DFT results

[transition-state theory on optB88-vdW//r2SCAN+rVV10] amorphous HfO₂ with 6.7 OH per 100 Å² of surface, reaction O-H* + InMe3 → O-InMe2* + CH4 (InMe3 = trimethylindium) at a full inhibitor layer of aniline (bound by aniline + OH* → C6H6N* + H2O; 4.2 per nm²), 1.19 nm² cell, gas at 10 Pa (remark: not checked against measurements; one patch of a glass that a learned potential made; with estimated vibrations): log10 of the net rate per site in s⁻¹ at 150 °C, ignoring competing reactions = -11.7, log10 of the net rate per site in s⁻¹ at 250 °C, ignoring competing reactions = -10.1, log10 of the net rate per site in s⁻¹ at 350 °C, ignoring competing reactions = -9.0
[transition-state theory on r2SCAN+rVV10] amorphous MoO3 with 4.1 OH per nm² (a model of molybdenum's native oxide), carrying the product of O-H* + MoO2(acac)2 → O-MoO2(acac)* + Hacac, reaction MoO2(acac)* + H2 → (MoO2(acac)·H2)* (with its H-H bond parted), 1.46 nm² cell, gas at 10 Pa (remark: not checked against measurements; from a constrained structure, not a true saddle; one patch of a glass that a learned potential made; the precursor's own reaction is doubtful; with estimated vibrations): log10 of the net rate per site in s⁻¹ at 150 °C, ignoring competing reactions = -17.6, log10 of the net rate per site in s⁻¹ at 250 °C, ignoring competing reactions = -13.5, log10 of the net rate per site in s⁻¹ at 350 °C, ignoring competing reactions = -10.6, log10 of the net rate per site in s⁻¹ at 450 °C, ignoring competing reactions = -8.7
[transition-state theory on r2SCAN+rVV10] distorted cubic TaN(100), bare, reaction Mo(PhEt)2 → C16H19Mo* + H* (by C-H scission, with the H going to the surface's N; Mo(PhEt)2 = bis(ethylbenzene)molybdenum), 1.54 nm² cell, gas at 10 Pa (remark: this method missed its lab check on sticking probabilities; a higher saddle may lie on the way; a structure isn't fully relaxed; the adsorbed molecule has a nearly broken bond; the ideal slab's distortion is peculiar to this cell; the product can fall back, so it assumes a further step that takes 1 s; with estimated vibrations): log10 of the net rate per site in s⁻¹ at 150 °C, ignoring competing reactions = 0.7, log10 of the net rate per site in s⁻¹ at 250 °C, ignoring competing reactions = 0.6, log10 of the net rate per site in s⁻¹ at 350 °C, ignoring competing reactions = -1.3, log10 of the net rate per site in s⁻¹ at 450 °C, ignoring competing reactions = -3.1
[transition-state theory on r2SCAN+rVV10] methyl-terminated amorphous SiO₂ with residual OH (2.8 Si-CH₃ and 1.4 OH per nm²), a model of SiOCH, reaction O-H* + Si(nBu)(OH)3 → O-Si(nBu)(OH)2* + H2O (Si(nBu)(OH)3 = butyltrihydroxysilane), 1.45 nm² cell, gas at 10 Pa (remark: this method missed its lab check on sticking probabilities; one patch of a glass that a learned potential made; the slab may have a lower form): log10 of the net rate per site in s⁻¹ at 150 °C, ignoring competing reactions = -7.6, log10 of the net rate per site in s⁻¹ at 250 °C, ignoring competing reactions = -6.9, log10 of the net rate per site in s⁻¹ at 350 °C, ignoring competing reactions = -6.5, log10 of the net rate per site in s⁻¹ at 450 °C, ignoring competing reactions = -6.1
[transition-state theory on r2SCAN+rVV10] clean CoSi₂(111) terminated by a Si-Co-Si trilayer, reaction HfCl4 → HfCl3* + Cl* at a full inhibitor layer of aniline (bound by aniline → C6H6N* + H*; 3.6 per nm²), less one molecule per cell,, 1.10 nm² cell, gas at 10 Pa (remark: not checked against measurements; an unconfirmed saddle; the product can fall back, so it assumes a further step that takes 1 s; with estimated vibrations): log10 of the net rate per site in s⁻¹ at 150 °C, ignoring competing reactions = 1.2, log10 of the net rate per site in s⁻¹ at 250 °C, ignoring competing reactions = -0.3, log10 of the net rate per site in s⁻¹ at 350 °C, ignoring competing reactions = -2.4
[transition-state theory on rev-vdW-DF2//r2SCAN+rVV10] clean (0001) surface of ruthenium, reaction HfCp(NMe2)3 → Hf(C5H5)(NMe2)2* + NMe2* (HfCp(NMe2)3 = (cyclopentadienyl)tris(dimethylamido)hafnium) at a full inhibitor layer of (dimethylamino)dimethyl(octyl)silane (bound by SiMe2(nOct)(NMe2) → SiC12H28N* + ½ H2; 1.9 per nm²), less one molecule per cell,, 1.57 nm² cell, gas at 10 Pa (remark: not checked against measurements; the inhibitors move aside, over an unknown barrier; the product can fall back, so it assumes a further step that takes 1 s; the reference layer relaxed to a lower form; with estimated vibrations): log10 of the net rate per site in s⁻¹ at 150 °C, ignoring competing reactions = -20.8, log10 of the net rate per site in s⁻¹ at 250 °C, ignoring competing reactions = -20.7, log10 of the net rate per site in s⁻¹ at 350 °C, ignoring competing reactions = -20.7
[transition-state theory on rev-vdW-DF2//r2SCAN+rVV10] TiN(111), with a full layer of F in the places of the next N, reaction F* + MoOCl4 → Cl* + MoOFCl3, 0.93 nm² cell, gas at 10 Pa (remark: this method missed its lab check on sticking probabilities; a lower path may exist; a structure isn't fully relaxed; an upper limit; includes a rearrangement of the surface; its electronic state is in doubt; other bonds change too; the path was followed in a higher electronic state; the product isn't quite the equation's; the saddle may be that of another motion; with estimated vibrations): log10 of the net rate per site in s⁻¹ at 150 °C, ignoring competing reactions = -1.1, log10 of the net rate per site in s⁻¹ at 250 °C, ignoring competing reactions = -1.2, log10 of the net rate per site in s⁻¹ at 350 °C, ignoring competing reactions = -1.2, log10 of the net rate per site in s⁻¹ at 450 °C, ignoring competing reactions = -1.1
[transition-state theory on optB88-vdW//r2SCAN+rVV10] clean (111) surface of iridium, reaction HfCp(NMe2)3 → Hf(NMe2)3* + C5H5* (HfCp(NMe2)3 = (cyclopentadienyl)tris(dimethylamido)hafnium), 1.02 nm² cell, gas at 10 Pa (remark: r2SCAN+rVV10 missed its lab check on sticking probabilities; crowded by its periodic images; the adsorbed molecule has a nearly broken bond; the product can fall back, so it assumes a further step that takes 1 s; with estimated vibrations): log10 of the net rate per site in s⁻¹ at 150 °C, ignoring competing reactions = -5.6, log10 of the net rate per site in s⁻¹ at 250 °C, ignoring competing reactions = -4.6, log10 of the net rate per site in s⁻¹ at 350 °C, ignoring competing reactions = -4.1, log10 of the net rate per site in s⁻¹ at 450 °C, ignoring competing reactions = -3.7
[transition-state theory on rev-vdW-DF2//r2SCAN+rVV10] clean (110) surface of tungsten, reaction [C6H5N]H* + Mo(NtBu)2(NMe2)2 → [C6H5N]Mo(NtBu)2(NMe2)* + HNMe2 (Mo(NtBu)2(NMe2)2 = bis(tert-butylimido)bis(dimethylamido)molybdenum) at a full inhibitor layer of aniline (bound by aniline → C6H6N* + ½ H2; 2.7 per nm²), less one molecule per cell,, 1.48 nm² cell, gas at 10 Pa (remark: not checked against measurements; with estimated vibrations): log10 of the net rate per site in s⁻¹ at 150 °C, ignoring competing reactions = -2.6, log10 of the net rate per site in s⁻¹ at 250 °C, ignoring competing reactions = -3.4, log10 of the net rate per site in s⁻¹ at 350 °C, ignoring competing reactions = -3.9
[transition-state theory on optB88-vdW//r2SCAN+rVV10] amorphous Al2O3 with 7.2 OH per nm², reaction MoCl5 → MoCl4* + Cl* at a full inhibitor layer of (dimethylamino)dimethyl(3,3,3-trifluoropropyl)silane (bound by SiMe2(C2H4CF3)(NMe2) + H* → SiC5H10F3* + C2H7N; 1.8 per nm²), 1.11 nm² cell, gas at 10 Pa (remark: not checked against measurements; a product has no bond to the surface, and might desorb; a surface atom is drawn up, over an unknown barrier; an unconfirmed saddle; one patch of a glass that a learned potential made; other bonds change too; the product can fall back, so it assumes a further step that takes 1 s; the slab has a lower form; with estimated vibrations): log10 of the net rate per site in s⁻¹ at 250 °C, ignoring competing reactions = -3.0, log10 of the net rate per site in s⁻¹ at 400 °C, ignoring competing reactions = -3.4, log10 of the net rate per site in s⁻¹ at 550 °C, ignoring competing reactions = -5.1
[transition-state theory on rev-vdW-DF2//r2SCAN+rVV10] Si(100)-(2×1), with one H on each dimer atom, carrying the product of Mo(cht)(CO)3 → Mo(cht)(CO)2* + CO, reaction Mo(cht)(CO)2* + H2 → Mo(cht)(CO)(H2)* + CO, 1.18 nm² cell, gas at 10 Pa (remark: not checked against measurements; the saddle may be that of another motion; with estimated vibrations): log10 of the net rate per site in s⁻¹ at 150 °C, ignoring competing reactions = -16.2, log10 of the net rate per site in s⁻¹ at 250 °C, ignoring competing reactions = -12.1, log10 of the net rate per site in s⁻¹ at 350 °C, ignoring competing reactions = -9.2, log10 of the net rate per site in s⁻¹ at 450 °C, ignoring competing reactions = -7.1
[transition-state theory on rev-vdW-DF2//r2SCAN+rVV10] a-Si₃N₄ with an areal density of 4.3 per nm² for NH₂ and 4.3 per nm² for NH, reaction [C8H17O3P]H* + Hf(NMe2)4 → [C8H17O3P]Hf(NMe2)3* + HNMe2 (Hf(NMe2)4 = tetrakis(dimethylamido)hafnium) at a full inhibitor layer of octylphosphonic acid (bound by OctPO3H2 + NH2* → PC8H18O3* + NH3; 4.3 per nm²), less one molecule per cell,, 1.16 nm² cell, gas at 10 Pa (remark: not checked against measurements; from a constrained structure, not a true saddle; its edge-sharing tetrahedra may be unusually reactive; one patch of a glass that a learned potential made; the reference layer relaxed to a lower form; the slab has a lower form; with estimated vibrations): log10 of the net rate per site in s⁻¹ at 150 °C, ignoring competing reactions = -16.2, log10 of the net rate per site in s⁻¹ at 250 °C, ignoring competing reactions = -14.4, log10 of the net rate per site in s⁻¹ at 350 °C, ignoring competing reactions = -13.2
[transition-state theory on r2SCAN+rVV10] clean (111) surface of copper, reaction HfCp(NMe2)3 → Hf(C5H5)(NMe2)2* + NMe2* (HfCp(NMe2)3 = (cyclopentadienyl)tris(dimethylamido)hafnium) at a full inhibitor layer of butanoic acid (bound by nPrCOOH → C4H7O2* + ½ H2; 6.1 per nm²), 1.48 nm² cell, gas at 10 Pa (remark: not checked against measurements; a structure isn't fully relaxed; a surface atom is drawn up, over an unknown barrier; from a constrained structure, not a true saddle; its electronic state is in doubt; the final products' energy is unknown; with estimated vibrations): log10 of the net rate per site in s⁻¹ at 150 °C, ignoring competing reactions = -45.0, log10 of the net rate per site in s⁻¹ at 250 °C, ignoring competing reactions = -37.4, log10 of the net rate per site in s⁻¹ at 350 °C, ignoring competing reactions = -32.3
[transition-state theory on r2SCAN+rVV10] native cobalt oxide, modelled as wurtzite CoO(0001) with 5.7 bridging OH/nm², reaction [C4H9S]* + MoCl5 → Cl* + [C4H9S]MoCl4 at a full inhibitor layer of butanethiol (bound by BuSH + OH* → C4H9S* + H2O; 5.7 per nm²), 1.40 nm² cell, gas at 10 Pa (remark: not checked against measurements; from a constrained structure, not a true saddle; in the adsorbed product the ligand only bridges to the surface; its electronic state is in doubt; other bonds change too; the separated products may be too high; the top may be a constrained point on the way into the layer; with estimated vibrations): log10 of the net rate per site in s⁻¹ at 250 °C, ignoring competing reactions = -15.9, log10 of the net rate per site in s⁻¹ at 400 °C, ignoring competing reactions = -12.5, log10 of the net rate per site in s⁻¹ at 550 °C, ignoring competing reactions = -10.4
[transition-state theory on HSE06-D3(BJ)//r2SCAN+rVV10] hydroxylated hexagonal La2O3(0001), with 10.0 OH per nm², reaction [C4H9S]* + MoO2Cl2 → Cl* + [C4H9S]MoO2Cl at a full inhibitor layer of butanethiol (bound by BuSH + OH* → C4H9S* + H2O; 5.8 per nm²), 1.20 nm² cell, gas at 10 Pa (remark: not checked against measurements; from a constrained structure, not a true saddle; in the adsorbed product the ligand only bridges to the surface; other bonds change too; the constraint may raise the top; the slab has a lower form; the surface has many forms, and lower ones may exist; with estimated vibrations): log10 of the net rate per site in s⁻¹ at 250 °C, ignoring competing reactions = -9.1, log10 of the net rate per site in s⁻¹ at 400 °C, ignoring competing reactions = -7.3, log10 of the net rate per site in s⁻¹ at 550 °C, ignoring competing reactions = -6.2
[transition-state theory on optB88-vdW//r2SCAN+rVV10] disordered RuO2 layer on Ru(0001), with 3.8 OH per nm² (a model of ruthenium's native oxide), reaction Ru(EtCp)2 → C14H17Ru* + H* (by C-H scission, and then H2O leaves to the gas; Ru(EtCp)2 = bis(ethylcyclopentadienyl)ruthenium) at a full inhibitor layer of pyridine (bound by pyridine → pyridine*; 1.9 per nm²), less one molecule per cell,, 1.57 nm² cell, gas at 10 Pa (remark: not checked against measurements; a higher saddle may lie on the way; an unconfirmed saddle; its electronic state is in doubt; one patch of a glass that a learned potential made; with estimated vibrations): log10 of the net rate per site in s⁻¹ at 150 °C, ignoring competing reactions = -6.9, log10 of the net rate per site in s⁻¹ at 250 °C, ignoring competing reactions = -3.1, log10 of the net rate per site in s⁻¹ at 350 °C, ignoring competing reactions = -2.0
[transition-state theory on optB88-vdW//r2SCAN+rVV10] bare C54 TiSi₂(001) surface, reaction Ru(acac)3 → C15H20O6Ru* + H* (by C-H scission; Ru(acac)3 = tris(acetylacetonato)ruthenium), 1.57 nm² cell, gas at 10 Pa (remark: r2SCAN+rVV10 missed its lab check on sticking probabilities; assumes that the H is carried off; crowded by its periodic images; other bonds change too; the adsorbed molecule has a nearly broken bond; the slab has a lower form): log10 of the net rate per site in s⁻¹ at 150 °C, ignoring competing reactions = 1.7, log10 of the net rate per site in s⁻¹ at 250 °C, ignoring competing reactions = 3.6, log10 of the net rate per site in s⁻¹ at 350 °C, ignoring competing reactions = 4.0, log10 of the net rate per site in s⁻¹ at 450 °C, ignoring competing reactions = 4.0
[transition-state theory on ωB97M-V//r2SCAN+rVV10] native oxide of tungsten, modeled as amorphous WO₃ with 4.1 OH per nm², reaction O-[C5H13O2Si]* + HfCl4 → O-HfCl3* + [C5H13O2Si]Cl at a full inhibitor layer of trimethoxy(propyl)silane (bound by Si(nPr)(OMe)3 + H* → SiC5H13O2* + CH4O; 2.0 per nm²), 1.46 nm² cell, gas at 10 Pa (remark: not checked against measurements; from a constrained structure, not a true saddle; one patch of a glass that a learned potential made; the separated products may be too high; with estimated vibrations): log10 of the net rate per site in s⁻¹ at 150 °C, ignoring competing reactions = -16.5, log10 of the net rate per site in s⁻¹ at 250 °C, ignoring competing reactions = -13.5, log10 of the net rate per site in s⁻¹ at 350 °C, ignoring competing reactions = -11.4
[transition-state theory on optB88-vdW//r2SCAN+rVV10] amorphous InGaZnO₄ with 6.9 OH per 100 Å² of surface, reaction O-H* + Hf(NEtMe)4 → O-Hf(NEtMe)3* + HNEtMe (Hf(NEtMe)4 = tetrakis(ethylmethylamido)hafnium), 2.33 nm² cell, gas at 10 Pa (remark: r2SCAN+rVV10 missed its lab check on sticking probabilities; includes a rearrangement of the surface; one patch of a glass that a learned potential made; other bonds change too; the adsorbed molecule has a nearly broken bond; the slab has a lower form): log10 of the net rate per site in s⁻¹ at 150 °C, ignoring competing reactions = 4.1, log10 of the net rate per site in s⁻¹ at 250 °C, ignoring competing reactions = 4.1, log10 of the net rate per site in s⁻¹ at 350 °C, ignoring competing reactions = 4.0, log10 of the net rate per site in s⁻¹ at 450 °C, ignoring competing reactions = 4.0
[transition-state theory on optB88-vdW//r2SCAN+rVV10] bare NiSi(010), in the setting Pnma, whose b is the shortest axis, reaction HfCp(NMe2)3 → Hf(C5H5)(NMe2)2* + NMe2* (with further changes of bonds; HfCp(NMe2)3 = (cyclopentadienyl)tris(dimethylamido)hafnium), 1.13 nm² cell, gas at 10 Pa (remark: r2SCAN+rVV10 missed its lab check on sticking probabilities; crowded by its periodic images; other bonds change too; the product can fall back, so it assumes a further step that takes 1 s; the slab has a lower form): log10 of the net rate per site in s⁻¹ at 150 °C, ignoring competing reactions = -2.5, log10 of the net rate per site in s⁻¹ at 250 °C, ignoring competing reactions = -3.6, log10 of the net rate per site in s⁻¹ at 350 °C, ignoring competing reactions = -6.3, log10 of the net rate per site in s⁻¹ at 450 °C, ignoring competing reactions = -8.2
[transition-state theory on optB88-vdW//r2SCAN+rVV10] bare Mo(110), reaction MoO2Cl2 → MoOCl2* + O* at a full inhibitor layer of 1,3-diisopropylimidazol-2-ylidene (bound by IiPr → C9H15N2* + ½ H2; 2.0 per nm²), 1.54 nm² cell, gas at 10 Pa (remark: not checked against measurements; from a constrained structure, not a true saddle; other bonds change too; the adsorbed precursor is ionized, so this holds only at about one per cell; the inhibitors move aside, over an unknown barrier; the product can fall back, so it assumes a further step that takes 1 s; the reference layer relaxed to a lower form; the top may be a constrained point on the way into the layer; with estimated vibrations): log10 of the net rate per site in s⁻¹ at 250 °C, ignoring competing reactions = 4.2
[transition-state theory on rev-vdW-DF2//r2SCAN+rVV10] clean TiC(100) surface, reaction Ru(EtCp)2 → C14H17Ru* + H* (by C-H scission; Ru(EtCp)2 = bis(ethylcyclopentadienyl)ruthenium) at a full inhibitor layer of butanethiol (bound by BuSH → C4H9S* + H*; 2.5 per nm²), 1.21 nm² cell, gas at 10 Pa (remark: not checked against measurements; an unconfirmed saddle; the product can fall back, so it assumes a further step that takes 1 s; with estimated vibrations): log10 of the net rate per site in s⁻¹ at 150 °C, ignoring competing reactions = -23.1, log10 of the net rate per site in s⁻¹ at 250 °C, ignoring competing reactions = -21.4, log10 of the net rate per site in s⁻¹ at 350 °C, ignoring competing reactions = -20.2
[transition-state theory on optB88-vdW//r2SCAN+rVV10] clean (0001) surface of cobalt, reaction [C4H7O]* + Ru(tmm)(CO)3 → [C4H7O]Ru(tmm)(CO)2* + CO (Ru(tmm)(CO)3 = tricarbonyl(trimethylenemethane)ruthenium) at a full inhibitor layer of butanal (bound by butanal → C4H7O* + ½ H2; 6.1 per nm²), less one molecule per cell,, 1.47 nm² cell, gas at 10 Pa (remark: not checked against measurements; a structure isn't fully relaxed; from a constrained structure, not a true saddle; the final products' energy is unknown; the reference layer relaxed to a lower form; with estimated vibrations): log10 of the net rate per site in s⁻¹ at 150 °C, ignoring competing reactions = -40.8, log10 of the net rate per site in s⁻¹ at 250 °C, ignoring competing reactions = -33.2, log10 of the net rate per site in s⁻¹ at 350 °C, ignoring competing reactions = -28.1